First-principles data

Formula, Method, Remark, Result
single ruthenium adatom on Ru(0001) under a 1.5% biaxial compressive strain, r²SCAN+rVV10, not checked against measurements; functionals disagree on its spin, hopping diffusion barrier in the easiest direction 0.365 eV
a single Co adatom on Cu(100) with Ni in a quarter of its top layer, PBEsol, not checked against measurements; the added element's arrangement is assumed, hopping diffusion barrier in the easiest direction 1.032 eV; barrier for exchange with a surface atom 0.868 eV